Computed values

DFT-HSE06 run on vacancy–substitutional complex V_Se–Y_Mo in a freestanding 2H-MoSe₂ sheet (remark: not checked against measurements) finished: formation energy when neutral (from hcp Y, bcc Mo and solid Se) = 2.46 eV
r²SCAN+rVV10 run on S_Se–V_Se complex with the vacancy across the layer in free-standing monolayer 2H-WSe₂ (remark: not checked against measurements) finished: neutral-state defect formation energy relative to α-S and solid Se = 2.36 eV
rev-vdW-DF2 run on Ru_W–H_ad complex in free-standing monolayer 2H-WS₂ (remark: not checked against measurements) finished: formation energy when neutral (from hcp Ru, H2 gas and bcc W) = 3.12 eV